Crystal; Space group; Functional; Remark; Result
(21-30)-oriented hexagonal AgAlO5Y2 surface; P-6m2; r2SCAN; -; surface energy γ 0.97 J/m²
(110)-oriented cubic BaPdSi surface; P213; r2SCAN; -; vacuum work function 2.16 eV
Cd2GeSiAsP3; P1; r2SCAN; -; "rigidity modulus 38 GPa; Young's modulus E 98 GPa"
monoclinic ordered Cd0.25Zn0.75O; P21; r2SCAN; -; volume per atom 12.8 Å³ per atom
(310)-oriented cubic Mo3NZn2 surface; P4132; r2SCAN; -; surface energy γ 2.30 J/m²
triclinic Ag24Br8OS7; P-1; r2SCANh; -; volume per atom 22.0 Å³ per atom
monoclinic CuGa2LiO4; Pc; HSE06; -; formation enthalpy -1.71 eV per atom
monoclinic Ba4Hf2O11Sc2; C2; HSE06; -; calculated smallest valence-to-conduction band separation at the same k-point 4.38 eV
TiVB2C; R-3m; r2SCAN; -; volume per atom 8.7 Å³ per atom
(111)-oriented tetragonal AlRu4Si2Ti surface; P4/mmm; r2SCAN; -; vacuum work function 4.50 eV
tetragonal AgAlCd2S4; I-42m; r2SCAN; -; formation enthalpy -0.86 eV per atom
(011)-oriented orthorhombic BaO3Si surface; Pnma; r2SCAN; may be polar; surface energy γ 1.47 J/m²